Simulation summary

InGeS₃ in C2/m by PBEsol+D3(BJ) (remark: doubtful: it includes the strain energy of another functional's geometry) => energy of formation -0.52 eV/atom